Computed values

We ran r2SCAN meta-GGA on Si substituting for Ge in ScFeGe [I4/mmm] (1 in 10) (remark: doubtful: it relaxed to a cell whose proportions differ from the given one's by over 8%) and found that its substitution energy is -0.04 eV.

When the point defect Ca_Sr in Sr2HfAlO6 (strontium hafnium aluminum oxide) [Fm-3m, no. 225] (site fraction 1/8) is calculated with r2SCAN meta-GGA, the density of states N(E) averaged over approximately E_F ± 0.4 eV is 0.493 states/eV per atom.

We ran HSE12s on a (11-20)-oriented surface of Pd-Ni-Au compound Pd2NiAu [R-3m, no. 166] (8.3 Å thick film) (remark: doubtful: it includes the strain energy of another functional's geometry) and found that its surface formation energy is 1.42 J m⁻².

When a nanosheet of TaSnPtS6 (tantalum tin platinum sulfide) is calculated with rev-vdW-DF2 (remark: doubtful), the electron work function is 5.30 eV.

When AuGaSe2 (gold gallium selenide) [Pna21, no. 33] is calculated with HSE06 hybrid DFT, the calculated smallest direct gap is 1.926 eV.

We ran vdW-DF on the point defect Zr_La (3-fold site) in La7Pt2Te2 (lanthanum platinum telluride) [Imm2, no. 44] (site fraction 1/21) and found that its density of states N(E) averaged over approximately E_F ± 0.4 eV is 1.126 states/eV per atom.

We ran vdW-DF2 on the Ca-Ag compound Ca5Ag [C2/m, no. 12] (remark: doubtful: it includes the strain energy of another functional's geometry) and found that its heat of formation is -0.13 eV/atom.

We ran mBEEF on the point defect V_F^0 (next to 2 Cu) in CuHgF5 (copper mercury fluoride) [P-1, no. 2] (28-atom supercell) (remark: doubtful) and found that its calculated largest eigenvalue gap in the neighborhood of the Fermi level is 0.797 eV.